Simulation summary

At the revPBE+D3(BJ) level, orthorhombic ordered Si0.5Sn0.5 in Fmmm (-1.2% biaxial strain in the (010) plane) shows a calculated Eg of 0.00 eV.

Experiment gives unstrained TiRu (B2, Pm-3m) a band gap of 0 eV (a metal, no gap). At the PBE level, CsCl-type TiRu (+0.8% biaxial strain in the (110) plane) shows a calculated Eg of 0.00 eV.

At the PBEsol level, monoclinic ordered Hg0.25Zn0.75S in Pm (+1% biaxial strain in the (010) plane) shows a calculated Eg of 0.99 eV.

At the SCAN level, trigonal ordered MoSSe0.75Te0.25 in P3m1 shows a calculated Eg of 0.31 eV.